orthorhombic Sr$_5$Ca$_5$Sb$_6$ (strontium calcium antimonide) (#38), antimony-121 Mössbauer spectra; r²SCAN+rVV10; mean isomer shift against InSb 1.33 mm/s
trigonal Ca$_4$Ta$_2$O$_9$ (calcium tantalum oxide) (#165); r2SCAN; mean Bader charge (Ca) 1.59 e; mean Bader charge (Ta) 2.96 e; mean Bader charge (O) -1.37 e
Sc3TiCo4 (P4/mmm); r2SCAN; site moments (Ti) -0.54 μB
Li₂WBr₆ (R3̄, #148); r²SCAN+U+rVV10; mean Bader charge (Li) 0.91 e; mean Bader charge (W) 1.85 e; mean Bader charge (Br) -0.61 e